Compound & Space group & System & Method & Remark & Result \\
\hline
LaAg & Pm3̄m, #221 & in the LaIn lattice & r2SCAN meta-GGA & - & average nearest-neighbor distance ⟨d_NN⟩ 3.427 Å; mean distance between the silver site and the 8 closest atoms 3.427 Å \\
ordered Sn₀.₃Si₀.₇ & I4̄m2, #119 & - & DFT (PBEsol) & - & lowest zone-centre optic mode frequency (negative when imaginary) 30.11 cm⁻¹ \\
Ti₃TaIn₂ & P4/mmm, #123 & - & DFT (PBEsol) & without LO-TO splitting & top zone-centre optical mode 249 cm⁻¹ \\
Sn₂PtS₆ & P3̄m1, #164 & - & DFT-LDA & - & volume per atom 20.0 Å³ per atom \\
ZrRhP & F-43m & - & DFT (PBEsol) & - & volume per atom 17.3 Å³ per atom \\
ordered Hf₀.₅Zr₀.₅O₂ & I4̄m2, #119 & +1.5% (001) biaxial strain, out-of-plane dimension fixed & DD-r2SCANH & - & calculated direct band gap 6.770 eV \\
ZnZr₃ & Pmm2, #25 & - & LDA (VWN) & doubtful: the average over energy may be far from the value at the Fermi level itself, and can even change the other way & density of states within about 0.2 eV of the Fermi energy 1.099 states/eV per atom \\
MgTi₂O₄ & Fd3̄m, #227 & +3% (110) biaxial strain, out-of-plane dimension fixed & r2SCAN meta-GGA & - & average nearest-neighbor distance ⟨d_NN⟩ 2.027 Å; shortest O nearest-neighbour distance 2.005 Å; maximum first-shell O–neighbour separation r_max 2.087 Å \\
V₃Mo₂ & I4/mmm, #139 & - & PET-OMAD-S (machine-learned potential) & - & bulk elastic modulus 202 GPa \\
skippenite (Bi₂Se₂Te) & R3̄m, #166 & sheared by +2.4% between the [11̄00] and [112̄0] axes & GFN1-xTB (tight binding) & - & lowest zone-centre optic mode frequency (negative when imaginary) 50.79 cm⁻¹ \\
Sn2GeSe3 & P3m1 & -0.8% biaxial strain in the (11-20) plane & DFT (PBEsol) & - & (112̄0) out-of-plane strain 0.473 % \\
Ta₂NbCN₂ & Pm, #6 & sheared by +3% between the [100] and [010] axes & HISS+SOC & - & calculated band gap E_g 0.00 eV \\
CrB-type NbB & Cmcm & +4.5% biaxial strain in the (010) plane & PET-OMat-S (machine-learned potential) & without LO-TO splitting & top zone-centre optical mode 526 cm⁻¹ \\
MgCdZn2SeS3 & Cm & - & DFT (PBEsol) & - & bulk elastic modulus 65 GPa \\
GaAl2As3 & P3m1 & - & HSE06 hybrid DFT & - & calculated direct band gap 2.029 eV \\
Sb₂SnSe₅ & P1, #1 & (001) plane strained biaxially by -2.4% & SevenNet-l3i5+D3(BJ) (machine-learned potential) & without LO-TO splitting & top zone-centre optical mode 236 cm⁻¹ \\
FePt₄Ni₄ & I4/mmm, #139 & - & DFT (PBEsol) & - & transverse sound velocity v_t of the polycrystalline aggregate 2.589 km s⁻¹; θ_D from the mean sound velocity 369.9 K \\
YSeO & Cmce, #64 & - & DFT (PBEsol) & - & Voigt–Reuss–Hill shear modulus 46.51 GPa; E_VRH 121.4 GPa; Poisson's ratio (Voigt–Reuss–Hill average) 0.305; polycrystalline longitudinal elastic wave velocity v_l 5.340 km s⁻¹; transverse sound velocity v_t of the polycrystalline aggregate 2.829 km s⁻¹; θ_D from the mean sound velocity 362.5 K \\
Hg4CdSe2Te3 & Imm2 & - & DFT (PBEsol) & without LO-TO splitting & top zone-centre optical mode 171 cm⁻¹ \\
O & P4₂/mnm, #136 & at 3 GPa & HSE06+D3 & without LO-TO splitting & top zone-centre optical mode 1750 cm⁻¹ \\
Cd₂Zn₄SeS₅ & P1, #1 & - & MS-B86bl & - & calculated band gap E_g 1.87 eV \\
Ga₂Al₃PBi₄ & R3m, #160 & - & SevenNet-0 (machine-learned potential) & - & bulk elastic modulus 41 GPa \\
Zr₂BiSb & R3m, #160 & -0.75% strain applied along the [0001] axis & HISS & - & volume per atom 25.2 Å³ per atom \\
Ti₃MoIr₂ & Cmmm, #65 & - & PET-MAD-S 1.6 (machine-learned potential) & - & volume per atom 15.1 Å³ per atom \\
AgGaSnS₄ & I4̄, #82 & - & r2SCAN meta-GGA & - & calculated direct band gap 1.952 eV \\
LiNbO3-type ZnTiO₃ & R3c, #161 & - & r2SCAN meta-GGA & - & volume per atom 10.3 Å³ per atom \\
CsRbH4N2 & Pm & - & r2SCAN+rVV10 & - & volume per atom 15.9 Å³ per atom \\
MgScCu₄ & F4̄3m, #216 & -2% strain applied along the [111] axis & DFT (PBEsol) & - & volume per atom 13.9 Å³ per atom \\
PtS₂Cl₂ & C2/m, #12 & - & vdW-DF3-opt2 & - & bulk elastic modulus 40 GPa \\
Na₃Ag₃Sb₂ & R3̄m, #166 & - & PET-OMat-S+D3(BJ) (machine-learned potential) & - & volume per atom 24.4 Å³ per atom \\
SmAs2O4Br & P4/mmm & - & MACE-MPA-0 (machine-learned potential) & - & lowest zone-centre optic mode frequency (negative when imaginary) -252.6 cm⁻¹ \\
ordered Mg₀.₂Cd₀.₄Zn₀.₄S & R3m, #160 & - & DFT (PBEsol) & without LO-TO splitting & top zone-centre optical mode 383 cm⁻¹ \\